Simulation summary

[r2SCAN] Ho3Rh3Ga8 (Immm): shear modulus = 54.9 GPa, Young's modulus = 141 GPa, Poisson ratio = 0.28, density = 9.17 g/cm³, hydrostatic bulk modulus = 107 GPa, universal anisotropy index = 0.21
[r2SCAN] Sr2PtScO6 (C2/m): mean Bader charge (Sr) = 1.63 e, mean Bader charge (Pt) = 1.84 e, mean Bader charge (Sc) = 2.07 e, mean Bader charge (O) = -1.20 e